Y4N2STe2 (C2/m), -1.6% uniaxial strain parallel to [001]
functional: r²SCAN
cell volume per atom: 24.1 Å³ per atom

C51H33Cl3O4S4 (P1)
functional: r²SCAN+D3(BJ)
remark: doubtful: the cell isn't fully relaxed
m_e*: 5.72 mₑ

Sc2S2Te (Immm), +3% biaxial strain in the (001) plane
functional: HSE
cell volume per atom: 26.1 Å³ per atom

CoNiV2P4 (P-3m1)
functional: SevenNet-l3i5 (machine-learned potential)
remark: without LO-TO splitting
ω_max(Γ): 352 cm-1